rev-vdW-DF2 run on Co/Si-terminated CoSi(100) with one Si atom 4.4 Å below the surface replaced by C finished: height of C above the clean surface's top atoms = -4.49 Å, displacement of C from the lattice site = 0.25 Å, distance from C to the nearest Co = 2.00 Å, Bader charge of C = -0.67 e, largest displacement of a host atom = 0.51 Å
rev-vdW-DF2 run on the transition state for diffusion of C into the Rh(110) surface, 1.6 C atoms/nm², between its most stable site up to 2.15 Å deep and that 2.15 to 4.3 Å deep finished: height of C above the clean surface's top atoms = -3.25 Å, distance from C to the nearest Rh = 1.82 Å, Bader charge of C = -0.38 e
rev-vdW-DF2 run on the transition state for diffusion of C into the Ta(110) surface, 1.6 C atoms/nm², between its most stable site up to 2.15 Å deep and that 2.15 to 4.3 Å deep finished: height of C above the clean surface's top atoms = -2.81 Å, distance from C to the nearest Ta = 2.06 Å, Bader charge of C = -1.60 e
rev-vdW-DF2 run on C substituting for one Nb atom at a depth of 3.3 Å in Si-terminated NbSi2(10-12), C relaxes off the site (remark: a host atom moved far off its site) finished: height of C above the clean surface's top atoms = -3.29 Å, displacement of C from the lattice site = 1.26 Å, distance from C to the nearest Si = 1.90 Å, Bader charge of C = -2.19 e, largest displacement of a host atom = 1.34 Å
rev-vdW-DF2 run on C at a subsurface interstitial site of W(110), 1.8 C atoms/nm², most stable site up to 2.15 Å deep finished: height of C above the clean surface's top atoms = -0.83 Å, distance from C to the nearest W = 1.95 Å, Bader charge of C = -1.49 e
rev-vdW-DF2 run on atomic C adsorbate on the NiSi (111) facet terminated by both Ni and Si, axes b < a < c, 1.3 C atoms/nm², most stable site finished: height of C above the clean surface's top atoms = 0.32 Å, distance from C to the nearest Si = 1.84 Å, distance from C to the nearest Ni = 2.16 Å, Bader charge of C = -2.10 e
rev-vdW-DF2 run on C substituting for one Mo atom at a depth of 4.6 Å in Mo(100), C relaxes off the site finished: height of C above the clean surface's top atoms = -3.16 Å, displacement of C from the lattice site = 1.44 Å, distance from C to the nearest Mo = 2.09 Å, Bader charge of C = -1.24 e, largest displacement of a host atom = 0.44 Å
rev-vdW-DF2 run on substitutional C at a top-layer Ni site of the Ni-terminated δ-Ni2Si(100) surface, axes b < a < c, C relaxes off the site finished: height of C above the clean surface's top atoms = -0.38 Å, displacement of C from the lattice site = 0.94 Å, distance from C to the nearest Si = 1.88 Å, distance from C to the nearest Ni = 1.99 Å, Bader charge of C = -1.69 e, largest displacement of a host atom = 0.69 Å
rev-vdW-DF2 run on Si/Ti-terminated Ti5Si3(0001) with one Si atom 2.6 Å below the surface replaced by C finished: height of C above the clean surface's top atoms = -2.76 Å, displacement of C from the lattice site = 0.39 Å, distance from C to the nearest Ti = 2.22 Å, Bader charge of C = -1.84 e, largest displacement of a host atom = 0.40 Å
rev-vdW-DF2 run on C in place of one Ru atom 2.1 Å below the Ru(0001) surface, C relaxes off the site finished: height of C above the clean surface's top atoms = -0.97 Å, displacement of C from the lattice site = 1.76 Å, distance from C to the nearest Ru = 1.93 Å, Bader charge of C = -0.65 e, largest displacement of a host atom = 0.16 Å
rev-vdW-DF2 run on C substituting for one Pt atom at a depth of 4.0 Å in Si-terminated PtSi(011), axes b < a < c, C relaxes off the site finished: height of C above the clean surface's top atoms = -4.07 Å, displacement of C from the lattice site = 1.07 Å, distance from C to the nearest Si = 1.85 Å, distance from C to the nearest Pt = 2.17 Å, Bader charge of C = -2.12 e, largest displacement of a host atom = 0.71 Å